Computed values

With r²SCAN, we obtain for an O atom (bonded to 1 In, 1 Ga and 1 Zn at 1.78 to 2.05 Å) in low-density amorphous structure of InGaZnO4 at 4.75 grams per cubic centimetre (undefected host, quenched structure no. 3) (remark: such values missed their lab check; a learned potential made the glass) a NQCC C_Q for ¹⁷O of 4.72 MHz and a quadrupolar asymmetry parameter η_Q of 0.72.